{"formula": "MgTiCu4In2", "sg": "No. 123", "case": "Hf(Ti), 1 in 4", "xc": "PBEsol", "substitution energy [eV]": -0.11}
{"formula": "La2ZrRh4Sb3", "sg": "No. 115", "case": "neutral V(Rh) (site 1 of 3), 30-atom cell, from the pure elements", "xc": "PBEsol", "ΔEf [eV]": 0.92}
{"formula": "SnSb2Te4", "sg": "No. 166", "case": "Y(Sb), 12.5% Y", "xc": "PBE0+SOC", "computed largest Eg near the Fermi energy [eV]": 1.046, "computed E_LUMO − E_HOMO [eV]": 1.046}
{"formula": "alpha-RhBi2 (001)", "case": "12.3 Å film", "xc": "r²SCAN", "electron work function [eV]": 4.30}
{"formula": "ordered W0.25Mo0.75SeTe", "case": "atomically thin sheet", "xc": "rMS-RPBEl", "remark": "doubtful", "electron affinity χ [eV]": 4.01}
{"formula": "Pt4Ni5 (100)", "sg": "No. 139", "case": "7.8 Å film", "xc": "r²SCAN", "electron work function [eV]": 4.66}
{"formula": "Sc5CN4 (100)", "sg": "No. 87", "case": "10.7 Å film", "xc": "HISS", "DOS within ~0.2 eV of EF [states/eV per atom]": 0.248}
{"formula": "Mg5MnS6", "sg": "No. 12", "case": "neutral V(Mg) (site 2 of 3), 36-atom cell, from the pure elements", "xc": "SCAN+rVV10", "remark": "doubtful: it includes the strain energy of another functional's geometry", "ΔEf [eV]": 4.12}
{"formula": "VCr2", "sg": "I4/mmm", "xc": "r²SCAN", "heat of formation [eV/atom]": 0.08}
{"formula": "Ni3Cu", "sg": "No. 65", "xc": "PBEsol", "lattice parameter along the a axis [Å]": 4.930, "lattice parameter b [Å]": 6.984, "c-axis lattice parameter [Å]": 2.456}
{"formula": "Ti4W (010)", "sg": "No. 11", "case": "4.6 Å film", "xc": "r²SCAN+SOC", "remark": "doubtful: it includes the strain energy of another functional's geometry", "surface energy σ [J/m²]": 2.14}
{"formula": "YGa4Al", "sg": "No. 51", "case": "neutral Al(Ga) (next to 1 Al, 8 Ga and 3 Y), 48-atom cell", "xc": "HISS", "DOS within ~0.4 eV of EF [states/eV per atom]": 0.297}